Computed values

We ran r²SCAN on CaCuSi (I4_1md) and found that its electric field gradient Vzz at Ca is -0.45 ×10²¹ V/m², its EFG asymmetry (Ca) is 0.92, its magnitude of the Ca quadrupole coupling constant is 0.442 MHz, its highest-frequency Ca NQR line is 0.086 MHz, its electric field gradient Vzz at Cu is 7.00 ×10²¹ V/m² and its EFG asymmetry (Cu) is 0.34.
We ran r²SCAN on FeCoP6 (C2/m) and found that its shear modulus is 116 GPa, its Young modulus is 274 GPa, its Poisson's ratio σ is 0.19, its ρ is 4.32 g/cm³, its hydrostatic bulk modulus is 146 GPa and its universal anisotropic index is 0.00.
When CaAu2In4 (Cmmm) is calculated with r²SCAN, the mean net atomic charge of Ca from Bader analysis is 1.50 e, the mean net atomic charge of Au from Bader analysis is -1.04 e and the mean net atomic charge of In from Bader analysis is 0.14 e.
We ran r²SCAN on Ca2AuZn3 (Fmmm) and found that its ρ × λ (worst axis) is 15.6 ×10⁻¹⁶ Ω m².
When TiV2Ga (P4_2/mmc) is calculated with r²SCAN, the volume is 15 Å^3/atom.
We ran r²SCAN+U on CuNi2(PO4)2 (P2_1/c) and found that its effective mass of electrons is 6.60 m_e.
When Sr2La2MgTi3O12 (P1) is calculated with r²SCAN, the second-order elastic constant C45 is 0.1 GPa, the second-order elastic constant C46 is 3.2 GPa and the second-order elastic constant C56 is -1.2 GPa.
We ran r²SCAN with spin–orbit coupling on TlGeBrF2 (P2_1/m) and found that its spin-splitting energy ΔE (VB) is 0.00 meV, its VB spin-splitting coefficient α is 0.00 eV Å, its conduction-band spin splitting Δc is 0.00 meV and its k-linear conduction-band spin-splitting coefficient is 0.00 eV Å.
When PrTl (Pm-3m) is calculated with r²SCAN, the plasma energy is 3.53 eV, the root-mean-square Fermi velocity is 4.77 ×10⁵ m/s and the ρλ is 27.1 ×10⁻¹⁶ Ω m².
When SrMn3Al9 (C2/m) is calculated with r²SCAN, the second-order elastic constant C11 is 161 GPa, the second-order elastic constant C12 is 40.1 GPa, the second-order elastic constant C13 is 23.9 GPa, the second-order elastic constant C22 is 143 GPa, the second-order elastic constant C23 is 53.3 GPa and the second-order elastic constant C33 is 166 GPa.
When Ac5Sn2O12 (C2/m) is calculated with r²SCAN, the ΔHf is -3.0 eV atom⁻¹.
We ran HSE on Mn3VI8 (R-3m) and found that its maximum absolute site-projected moment within Mn spheres is 4.63 Bohr magnetons and its maximum absolute site-projected moment within V spheres is 2.71 Bohr magnetons.
When YAl3C3 (P6_3/mmc) is calculated with GW (G0W0 from HSE06), the calculated minimum direct band gap is 1.98 eV, the quasiparticle weight at the valence band maximum is 0.78, the Z factor at the conduction band edge is 0.81, the calculated Eg (with SOC) is 0.91 eV and the calculated lowest direct energy gap with spin–orbit effects is 1.97 eV.
We ran r²SCAN on RaPa4O10 (I4/mmm) and found that its volume is 14 Å^3/atom.
When NdCrS3 (Pnma) is calculated with r²SCAN, the K0 is 94 GPa.
When Hf3Ni4Bi4 (I-42m) is calculated with r²SCAN, the K0 is 108 GPa.
We ran r²SCAN on K3Li2NbF9 (P-3m1) and found that its calculated minimum direct band gap is 0.82 eV.
When Ba5AlAt5 (C2/m) is calculated with r²SCAN+rVV10, the electric field gradient Vzz at Al is 0.85 ×10²¹ V/m², the EFG asymmetry (Al) is 0.45, the magnitude of the Al quadrupole coupling constant is 3.00 MHz and the highest-frequency Al NQR line is 0.869 MHz.
When MnRuIrGe (F-43m) is calculated with r²SCAN, the second-order elastic constant C11 is 363 GPa, the second-order elastic constant C12 is 177 GPa and the second-order elastic constant C44 is 115 GPa.
When KCu2TaS4 (Ama2) is calculated with r²SCAN, the volume is 24 Å^3/atom.
When KNp(SO4)2 (P-1) is calculated with r²SCAN shifted to the HSE06 gap, the direct absorption onset at α = 1 μm⁻¹ is 4.15 eV, the calculated blueshift of the absorption onset from the bandgap is 0.06 eV, the direct absorption onset at α = 10 μm⁻¹ is 6.29 eV, the absorption coefficient at 589 nm from direct transitions is 0.00 per μm and the ideal PCE at 0.5 μm absorber thickness (direct transitions only) is 0.0 %.
We ran r²SCAN+U+rVV10 on VO(SO4)·3H2O (P21/c) and found that its electric field gradient Vzz at V is 1.63 ×10²¹ V/m², its EFG asymmetry (V) is 0.05, its magnitude of the V quadrupole coupling constant is 2.05 MHz, its highest-frequency V NQR line is 0.440 MHz, its electric field gradient Vzz at S is 1.50 ×10²¹ V/m² and its EFG asymmetry (S) is 0.69.
We ran r²SCAN+U+rVV10 on NiMn(OH)2Cl2 (P3m1) and found that its μ0M is 0.23 T.
When Na6CuF12 (R-3) is calculated with r²SCAN, the volume is 13 Å^3/atom.